First-principles data

According to MACE-MPA-0 (machine-learned potential), NiPdCuSn [F-43m] has a formation energy referenced to the Fm3̄m phases of Ni₂CuSn and Pd₂CuSn of 34.35 meV/atom.